| Crystal | Space group | Case | Theory | Remark | Mean first-shell distance at the Al site [Å] |
|---|---|---|---|---|---|
| Al₄NP₂As | P3m1 | 7.5 GPa | r²SCAN | doubtful: the result may have an error that comes from the set-up or the analysis | 2.221 |